{"formula": "m-zirconia", "case": "hafnium-germanium pair (Hf_{Zr}–Ge_{Zr}), charge +1, spin 1/2, about C1 symmetry, nucleus: O with 3 Zr at 2.15 to 2.27 Å and 1 Hf at 2.26 Å, 2.52 Å from the atom with the most spin", "xc": "r2SCAN on HSE06 geometries", "eQV_zz/h at the ¹⁷O nucleus [MHz]": -0.67, "local spin population from Voronoi analysis [electrons]": 0.025}
{"formula": "HZO", "sg": "Pc", "case": "scandium-lanthanum pair (Sc_{Hf}–La_{Zr}), polar orthorhombic phase, Hf and Zr in alternate (001) planes, charge -1, spin 1/2, about C1 symmetry, nucleus: O with 2 Zr at 2.04 to 2.17 Å and 1 Hf at 2.14 Å, 4.64 Å from the atom with the most spin", "xc": "r2SCAN on HSE06 geometries", "remark": "this charge is never the stable one", "eQV_zz/h at the ¹⁷O nucleus [MHz]": 1.11, "local spin population from Voronoi analysis [electrons]": 0.023}
{"formula": "monoclinic gallium oxide", "case": "zinc-sulfur pair (Zn_{Ga}–S_{O}), charge 0, spin 1/2, on the Ga site with 4 O at a mean 1.84 Å and the O site with 3 Ga at a mean 1.91 Å, about Cs symmetry, nucleus: O with 3 Ga at 1.84 to 1.94 Å, 3.08 Å from the atom with the most spin, mean of 2 alike", "xc": "r2SCAN on HSE06 geometries", "remark": "this charge is never the stable one", "eQV_zz/h at the ¹⁷O nucleus [MHz]": 6.71, "local spin population from Voronoi analysis [electrons]": 0.021}
{"formula": "monoclinic hafnium oxide", "case": "substitutional rhodium impurity at the hafnium site (Rh_{Hf}), charge +2, spin 3/2, about C1 symmetry, nucleus: O with 3 Hf at 2.05 to 2.12 Å, 5.18 Å from the atom with the most spin", "xc": "r2SCAN on HSE06 geometries", "remark": "a lower, rearranged state exists; the sign means little, as η is near 1", "eQV_zz/h at the ¹⁷O nucleus [MHz]": -0.93}
{"formula": "corundum (alumina)", "case": "vacancy-hafnium pair (V_{O}–Hf_{Al}), charge -1, spin 1, about C1 symmetry, nucleus: O with 4 Al at 1.86 to 1.96 Å, 3.44 Å from the atom with the most spin", "xc": "r2SCAN on HSE06 geometries", "remark": "the ground state is unsure", "eQV_zz/h at the ¹⁷O nucleus [MHz]": 1.98, "local spin population from Voronoi analysis [electrons]": 0.037}
{"formula": "cubic yttrium oxide", "sg": "Ia3̄", "case": "hydrogen-hydrogen pair (Hᵢ–Hᵢ), charge +1, spin 1/2, about C1 symmetry, nucleus: O with 4 Y at 2.26 to 2.33 Å and 1 H at 2.33 Å, 2.33 Å from the atom with the most spin", "xc": "r2SCAN on HSE06 geometries", "remark": "this charge is never the stable one", "eQV_zz/h at the ¹⁷O nucleus [MHz]": -1.50, "local spin population from Voronoi analysis [electrons]": 0.104}
{"formula": "quartz-type germanium dioxide", "case": "yttrium-nitrogen pair (Y_{Ge}–N_{O}), charge +1, spin 1/2, about C1 symmetry, nucleus: O with 1 Ge at 1.70 Å and 1 Y at 2.05 Å, 3.3 Å from the atom with the most spin", "xc": "r2SCAN on HSE06 geometries", "remark": "a lower, rearranged state exists", "eQV_zz/h at the ¹⁷O nucleus [MHz]": -5.70, "local spin population from Voronoi analysis [electrons]": 0.012}
{"formula": "zircon-type hafnium silicate", "case": "vacancy-titanium pair (V_{Si}–Ti_{Hf}), charge -1, spin 1/2, about C2v symmetry, nucleus: O with 1 O at 1.31 Å and 2 Hf at 2.14 to 2.81 Å, with the most spin, mean of 2 alike", "xc": "PBEsol on HSE06 geometries", "remark": "the sign means little, as η is near 1", "eQV_zz/h at the ¹⁷O nucleus [MHz]": -13.5}
{"formula": "magnesium oxide", "sg": "Fm3̄m", "case": "fluorine-fluorine pair (F_{O}–F_{O}), charge +1, spin 1/2, about D2h symmetry, nucleus: O with 6 Mg at 2.09 to 2.12 Å, 3.64 Å from the atom with the most spin, mean of 8 alike", "xc": "DD-PBE0 on HSE06 geometries", "remark": "this charge is never the stable one; the sign means little, as η is near 1", "eQV_zz/h at the ¹⁷O nucleus [MHz]": -0.20}
{"formula": "zircon (ZrSiO₄)", "case": "vacancy-phosphorus pair (V_{Zr}–P_{Si}), charge 0, spin 1/2, about C1 symmetry, nucleus: O with 1 Si at 1.63 Å and 2 Zr at 2.13 to 2.33 Å, 2.76 Å from the atom with the most spin", "xc": "r2SCAN on HSE06 geometries", "remark": "this charge is never the stable one; the sign means little, as η is near 1", "eQV_zz/h at the ¹⁷O nucleus [MHz]": 2.57}
{"formula": "hexagonal lanthanum oxide", "case": "vacancy-nitrogen pair (V_{La}–N_{O}), charge -3, spin 1/2, on the O site with 6 La at a mean 2.73 Å, about C1 symmetry, nucleus: O with 4 La at 2.36 to 2.40 Å, 3.0 Å from the atom with the most spin", "xc": "r2SCAN on HSE06 geometries", "eQV_zz/h at the ¹⁷O nucleus [MHz]": 0.31, "local spin population from Voronoi analysis [electrons]": 0.004}